First-principles data

Task: estimate the rev-vdW-DF2//r²SCAN+rVV10 result for the removal of one surface atom as GeH(g) on Ge(110) terminated with one H per outermost Ge atom (1.36 nm² slab cell) (remark: not checked against measurements; an upper bound).
Answer: E_removal (easiest site found, any ligands from the surface) 4.51 eV